We ran AM05 on ordered Sn$_{0.6}$Si$_{0.2}$Ge$_{0.2}$ (space group Imm2) (remark: doubtful: it includes the strain energy of another functional's geometry) and found that its ΔH$_{mix}$ relative to Sn$_{3}$Si$_{2}$ (Imm2) and Sn$_{3}$Ge$_{2}$ (Imm2) is 1.741 meV atom⁻¹.